Crystal; Space group; Case; Theory; Remark; Result
Ba4NiO6; R-3c, No. 167; neutral point defect Li(i), 44-atom cell, chemical potentials of the pure elements; HSE06; doubtful: it includes the strain energy of another functional's geometry; formation energy E_f -1.23 eV
La2O5Pd2; P42/m, No. 84; point defect Ag(Pd), 1 of 8 replaced; PBEsol; -; "net spin magnetic moment per cell 1 μ_B; largest atomic spin magnetic moment 0.307 μ_B"
KAuBr3; -; (100) film, about 11 Å thick (on the ordered crystal's own axes); HSE06; -; calculated minimum direct band gap 0.887 eV
CoFe2Ni4Pt5; P1, No. 1; -; r²SCAN; -; net magnetic moment μ 1.11 μB per atom
N3ZnZr4; P63/mmc, No. 194; neutral point defect Zn(i), 48-atom cell, chemical potentials of the pure elements; HSE06; doubtful: it includes the strain energy of another functional's geometry; formation energy E_f -0.96 eV
γ-calcium sulfate; P6422, No. 181; point defect Ta(S), 1 of 6 replaced; r²SCAN; -; "a-axis lattice constant 7.042 Å; length of lattice vector c 6.486 Å; mean distance between the dopant and its 4 nearest neighbours 1.837 Å; ΔV_atom/V_atom 5.246 %"
KIrS2; P-3m1; (11-20) surface, 3.7 Å film; optB88-vdW; -; ionization energy 3.23 eV
Ba2O2SeTeZn2; P3m1, No. 156; point defect N(Se), 1 of 4 replaced; r²SCAN; -; "mean distance between the dopant and its 3 nearest neighbours 1.960 Å; ΔV_atom/V_atom -1.175 %"
MoS5SeTa2; Cm, No. 8; ultrathin sheet, 1-layer slab; LDA; doubtful: it includes the strain energy of another functional's geometry; formation enthalpy -1.06 eV atom⁻¹
IrMg3Y4; P4/mmm, No. 123; point defect Sc(Y) (14-fold site), 1 of 16 replaced; r²SCAN; -; density of states N(E) averaged over approximately EF ± 0.4 eV 0.756 states/eV per atom
GaYZr2(110) surface; Cmcm, No. 63; 4.2 Å thick layer; HSE12s; doubtful; density of states N(E) averaged over approximately EF ± 0.2 eV 1.104 states/eV per atom
C3N2Zr8(110) surface; C2/m, No. 12; 16.7 Å thick layer; HSE06; doubtful: it includes the strain energy of another functional's geometry; surface energy 2.22 J m⁻²
LiMnF4; P21/c; (010) surface, 9.3 Å film; HSE06; -; "mean nearest-neighbour distance 1.848 Å; film thickness (nucleus to nucleus) 9.065 Å; smallest interatomic separation 1.809 Å"
YLuH2O2S2; Pm; -; r²SCAN; -; calculated energy band gap 3.06 eV
Hf6CuZn5; Immm; -; PBEsol; -; cell volume per atom 17.1 Å^3/atom
Cs2Pt3Se4; Fmmm, No. 69; point defect Br(Se), 1 of 16 replaced; SevenNet-l3i5 (machine-learned potential); -; substitution energy E_sub 0.45 eV
Ba2BrC2; C2/c, No. 15; -; TM; -; cell volume per atom 27.3 Å^3/atom
BBiS4Sr; C2/m, No. 12; -; PBEsol; doubtful; effective mass of electrons 0.41 mₑ
HfW2C2; R-3m; neutral W interstitial, 35-atom cell; r²SCAN; -; density of states N(E) averaged over approximately EF ± 0.4 eV 0.410 states/eV per atom
AlAsSSi; P3m1, No. 156; -; HSEsol; -; effective mass of electrons 0.54 mₑ
TiCu5; F-43m; neutral Ti-on-Cu antisite (16-fold site), 24-atom cell, Cu-rich; WC; doubtful: it includes the strain energy of another functional's geometry; formation energy E_f 0.37 eV
D022 niobium trialuminide; I4/mmm, No. 139; point defect Na(Al) (site 2 of 2), dopant: Na, 2.08%; r²SCAN; -; density of states N(E) averaged over approximately EF ± 0.4 eV 0.223 states/eV per atom
Pd5Sc4Zr; P4/mmm, No. 123; -; PBEsol; -; formation enthalpy -0.83 eV atom⁻¹
AlIrMgTi(110) surface; F-43m, No. 216; 4.4 Å thick layer; HSE06; -; calculated energy band gap 0.34 eV
NiO6PtSr2(11-20) surface; R-3, No. 148; 11.1 Å thick layer; LDA; -; calculated energy band gap 0.00 eV
NaLi5O6; R32; -; r²SCAN; -; directionally averaged hole effective mass (harmonic mean) 1.987 mₑ
SrLaCoH6; F-43m; (110) surface, 10.3 Å film; r²SCAN; doubtful; work function Φ 2.87 eV
CHf2Ni(001) surface; Cmcm, No. 63; 8.4 Å thick layer; BLYP; doubtful: it includes the strain energy of another functional's geometry; surface energy 2.09 J m⁻²
Nb4W3(010) surface; Cm, No. 8; 6.4 Å thick layer; EV93; -; work function Φ 3.44 eV
CdSe5Sn4(110) surface; I4/m, No. 87; 13.2 Å thick layer; r²SCAN; -; surface energy 0.19 J m⁻²
GaSiSr; I41md, No. 109; neutral point defect V(Sr), 30-atom cell, chemical potentials of the pure elements; r²SCAN+D3(BJ)-ATM; doubtful: it includes the strain energy of another functional's geometry; formation energy E_f 3.38 eV
Ba3IrO6; C2/m; -; PBEsol; not the ground state; cell volume per atom 16.4 Å^3/atom